With HSE06, we obtain for Ca2CuO2Br (R-3m, no. 166) an E_form of -2.21 eV atom⁻¹.
Calculations on BiHf7Si7BO32 (P-42m, no. 111) with HSE06 yield a calculated E_gap of 2.77 eV.
With HSEsol, we obtain for BiCu16Zn7AlSi7Te32 (Cm, no. 8) a magnetic moment per atom of 0.00 μB per atom.
With HSE06, we obtain for Sr23SiO24 (Cm, no. 8) a calculated E_gap of 2.28 eV.
Calculations on Zr2TeI2 (Cm, no. 8) with rev-vdW-DF2 yield an average volume per atom of 28.9 A^3/atom.
Calculations on Mg2PdO4 (Imma) with NEVPT2 yield an E(³T_2) of Ni²⁺ of 1.21 eV, a Ni²⁺ ³A_2 → ³T_1(F) transition energy of 2.06 eV and an E(³T_1(P)) of Ni²⁺ of 3.64 eV.
Calculations on Cu3Au-type ScIr3 with r²SCAN yield a root-mean-square Fermi speed ⟨v_F²⟩^(1/2) of 4.48 10⁵ m/s, an unscreened plasma frequency along a of 6.22 eV, a plasma frequency for light polarized along b of 6.22 eV and a c-axis plasma energy ħω_p of 6.22 eV.
With r2SCAN+rVV10, we obtain for BeGaPTe (R3m, no. 160) an average volume per atom of 21.2 A^3/atom.